First-principles data

## Ca4AuAgN2(010) surface (space group Amm2), t_film = 5.3 Å
HSE06 results
calculated energy gap: 0.0 eV